At the r2SCAN+rVV10 level, a film of BaF<sub>2</sub>(111) on hexagonal CdS(11-20) shows a work of separation of 0.377 J/m², a shortest distance across of 2.21 Å and an interface dipole of -0.843 eV.
At the r2SCAN+rVV10 level, a film of cubic ZnS(110) on CsS(101), fit 2 shows a work of separation of 0.512 J/m², a shortest distance across of 2.39 Å and an interface dipole of 3.46 eV.
At the r2SCAN+rVV10 with HSE06 band edges level, the CaF<sub>2</sub>(111)/AlPO<sub>4</sub>(0001) interface shows a valence offset (film less substrate) of -1.15 eV and a conduction offset (film less substrate) of 0.506 eV.
According to r2SCAN, HgCd2ZnS4 in Pmn21 has a bulk modulus of 64 GPa.
At the r2SCAN+rVV10 with HSE06 band edges level, the ScS(100)/AlSb(110) interface (remark: this method failed a lab check: a barrier's change between two metals on one substrate) shows an electron barrier of 1.17 eV and a hole barrier of 0.380 eV.
At the HSE06+SOC level, the Ga<sub>0.0625</sub>In<sub>0.9375</sub>As/Al<sub>0.5</sub>In<sub>0.5</sub>As interface, (001) orientation, at the in-plane lattice constant of AlAs<sub>0.375</sub>Sb<sub>0.625</sub> shows an electron barrier from the first layer into the second of 0.658 eV, a hole barrier from the first layer into the second of 0.265 eV, a calculated first layer's gap of 0.334 eV and a calculated second layer's gap of 1.26 eV.
According to a learned potential, on a structure that it relaxed and DFT didn't, TiTaC2 in R-3m (partner: Al(001)) has a work of adhesion to Al(001) by a learned potential, on a structure that it relaxed and DFT didn't of 1.98 J/m².
According to r2SCAN, Nb<sub>8</sub>AuIn in P4mm, tetragonal has a bulk modulus of 168 GPa.
According to r2SCAN+rVV10 with HSE06 band edges, P-3m1 NiTe2(0001) on P-3m1 MgI2(0001) (remark: this method failed a lab check: a barrier's change between two metals on one substrate) has an electron barrier of 1.94 eV and a hole barrier of 2.20 eV.
According to r2SCAN, a Ti<sub>5</sub>Si<sub>3</sub>/Si(001) Schottky contact has an interface energy of 1.03 J/m².
At the r2SCAN level, HfNF in R-3m, rhombohedral shows a formation energy of -2.82 eV per atom.
At the r2SCAN level, YScO<sub>3</sub> in R-3, rhombohedral shows a net magnetic moment of 0.00 μB per atom.